DFT results

cubic CaSiO3 perovskite (Pm-3m), -4.5% uniaxial strain along [001], other dimensions held by HSE06 hybrid DFT -> calculated bandgap 6.6 eV
CsBiS2 (R3m) by HSE06 hybrid DFT -> calculated bandgap 1.8 eV; vs measured: CsBiS2 (β, CsSbS2 type, P21/c): band gap = 1.43 eV
Ga3Al5N7As (P3m1) by HSE06 hybrid DFT -> calculated bandgap 0.0 eV
CoCu8 (I4/mmm) by DFT-LDA -> calculated bandgap 0.0 eV
La5YSe4 (I4/m) by vdW-DF-C09 -> calculated bandgap 0.0 eV
FePtF6 (P-31c), alternating spin-up and spin-down (0001) planes by DFT-LDA -> calculated bandgap 0.0 eV
anti-NiAs-type niobium nitride by HSE06 hybrid DFT -> calculated bandgap 0.0 eV; vs measured: NbN (δ, cubic, Fm-3m): band gap = 0 eV (a metal, no gap)
cubic Laves phase ZrCo2 by mBEEF -> calculated bandgap 0.0 eV